DFT results

1. AlBP2 [R3m], shear strain of +2.4% between the [1-100] and [0001] directions: r2SCAN meta-GGA mean distance to the nearest neighbour 2.081 Å, shortest distance from B to its first shell of neighbours 1.972 Å, longest distance from B to its first shell of neighbours 2.138 Å